First-principles data

Crystal & Symmetry & System & Theory & Remark & Result & measured \\
\hline
S & #154 & -0.75% [0001] uniaxial strain & DSH & - & theoretical bandgap 4.27 eV & unstrained S (native sulfur, Fddd): band gap = 2.6 eV (approximate) \\
ZnTiN2 & #156 & using the ZnHfN2 cell parameters & B1WC & - & theoretical direct gap Eg,dir 2.318 eV & - \\
Rb3AsSe4 & #217 & - & PBEsol & without LO-TO splitting & highest Γ-point phonon frequency 271 1/cm & - \\
MoMnFeAl & #99 & under biaxial strain of +2.4% in the (100) plane & PBEsol & - & volume per atom 12.6 Å^3/atom & - \\